formula, space group, case, method, result
W5Mo4(100) slab, "C2/m, no. 12", 14.1 Å thick layer, r2SCAN meta-GGA, calculated band gap E_g 0.00 eV
Ga3AlP3Sb, "P3m1, no. 156", "Ge_Ga defect (site 2 of 6), substitution level 1/18", r2SCAN meta-GGA, lattice parameter a 3.974 Å; unit cell dimension c 26.18 Å; ⟨d⟩ from the doped site to its 4 NNs 2.520 Å; relative change in volume per atom 0.288 %
Ta5Co(010) slab, "Cmmm, no. 65", 19.9 Å thick layer, r²SCAN+rVV10, γ_surf 3.00 J/m²
LaCuGe2, Cmcm, -, r2SCAN meta-GGA, volume per atom 20.1 Å^3/atom